First-principles data

According to r2SCAN+rVV10, a shorted capacitor of wurtzite AlN (0001) on Pt(111) and under Ti-ended TiN(111) (8 cation planes thick, fcc Pt and rock-salt TiN strained to fit the film, abrupt single-domain model, polarized toward the top interface, planes counted from the interface that the polarization points away from) (remark: not checked against measurements; an electrode reconstructed) has a N(E_F) in cation plane 7 of 0.0012 per eV per cation and a N(E_F) in cation plane 8 of 0.0044 per eV per cation.

According to r2SCAN+rVV10, wurtzite Ga0.67Sc0.33N(0001) sandwiched between short-circuited Hf(0001) electrodes (8 cation planes thick, ordered alloy with zigzag chains of the minority cation, hcp Hf strained to the film, single domain, planes numbered from the interface P points away from) (remark: not checked against measurements; an interface reacted) has a N(E_F) in cation plane 7 of 0.088 per eV per cation and a N(E_F) in cation plane 8 of 0.28 per eV per cation.